DFT results

crystal	symmetry	system	theory	remark	defect formation energy [eV]
Al2Ta4CN	P-3m1	neutral O_i center, 32-atom simulation cell, with respect to the elemental phases	MACE-MPA-0 (machine-learned potential)	-	-2.20
ZnCd5S6	Pm	neutral V_Cd center (site 2 of 5), 24-atom simulation cell, with respect to the elemental phases	DFT (LDA)	doubtful: it includes the strain energy of another functional's geometry	4.10
Ba2SrZn	P4/mmm	neutral Zn interstitial, 32-atom cell, from the pure elements	DFT (LDA)	doubtful: it includes the strain energy of another functional's geometry	0.06
Pt5Mo	P-62m	neutral V_Pt center (next to 2 Mo and 10 Pt), Pt-rich limit, 36-atom supercell	DFT-HSE06	doubtful: it includes the strain energy of another functional's geometry	1.14
Sn3Pd12Sc	P4/mmm	neutral V_Sn center (site 1 of 2), 32-atom simulation cell, with respect to the elemental phases	MACE-MPA-0 (machine-learned potential)	-	3.25
Al4CuCoTi2	R-3m	neutral V_Al center (8-fold site), 32-atom simulation cell, with respect to the elemental phases	r²SCAN+rVV10	doubtful: it includes the strain energy of another functional's geometry	-1.05
Sn4Zn3AgBa2	P-4m2	neutral V_Sn center (site 3 of 3), 30-atom simulation cell, with respect to the elemental phases	DFT-PBEsol	-	1.86
MnHf2Ba3O9	P-3m1	neutral H_i center, 30-atom simulation cell, with respect to the elemental phases	DFT-r2SCAN	-	0.53
CuAuCaGe2	I-4m2	neutral V_Cu center, 25-atom simulation cell, with respect to the elemental phases	DFT-r2SCAN	-	0.57
BiInTi6	Amm2	neutral In_Ti center (site 4 of 4), 32-atom simulation cell, with respect to the elemental phases	DFT-r2SCAN	-	0.25
GaPtSc	P-6m2	neutral Ga_Pt center, 36-atom simulation cell, with respect to the elemental phases	PET-OMAD-S (machine-learned potential)	-	0.84
In3Ag8Sr3	C2/m	neutral In_Ag center (6-fold site), 28-atom simulation cell, with respect to the elemental phases	PET-MAD-S 1.6 (machine-learned potential)	-	-0.35
Zn5S2SeTe2	R3m	neutral V_S center (site 2 of 2), 40-atom simulation cell, with respect to the elemental phases	r²SCAN+SOC	doubtful: it includes the strain energy of another functional's geometry	4.08
Al3MoSc2	R-3m	neutral Mo_Sc center, 24-atom simulation cell, with respect to the elemental phases	DFT (LDA)	-	1.60
NiCs2Cl5	I4mm	neutral V_Cs center, 32-atom simulation cell, with respect to the elemental phases	WC	doubtful: it includes the strain energy of another functional's geometry	5.39
ZnCu4Zr	F-43m	neutral V_Zr center, 24-atom simulation cell, with respect to the elemental phases	DFT-r2SCAN	-	2.65
Ga6Fe6Mn	Immm	neutral V_Ga center (6-fold site), 26-atom simulation cell, with respect to the elemental phases	DFT-r2SCAN	doubtful: it includes the strain energy of another functional's geometry	2.47
MgSc2MoO6	R3	neutral Sc interstitial, 40-atom cell, from the pure elements	DFT-r2SCAN	doubtful	-1.75
LaSnBi2	P4/mmm	neutral Bi interstitial, 32-atom cell, from the pure elements	PET-OMAD-S (machine-learned potential)	-	2.12
La2H5	I41/amd	neutral C_i center, H-rich limit, 28-atom supercell	DFT-HSE06	doubtful: it includes the strain energy of another functional's geometry	1.56
ZnMg5O6	P4/mmm	neutral Zn_Mg center (site 1 of 3), 48-atom simulation cell, with respect to the elemental phases	DFT-PBEsol	-	2.77
Rb₃KAg₂P₂	No. 6	neutral antisite K on the Rb sublattice (site 1 of 3), relative to the pure elements, supercell of 32 atoms	BEEF-vdW	doubtful: it includes the strain energy of another functional's geometry	-0.10
MnCa5Se6	C2/m	neutral V_Ca center (site 1 of 3), 36-atom simulation cell, with respect to the elemental phases	DFT-PBEsol	-	5.00
Al8CuMoTa	Cm	neutral V_Al center (next to 8 Al, 1 Mo and 3 Ta), 33-atom simulation cell, with respect to the elemental phases	DFT-r2SCAN	-	2.41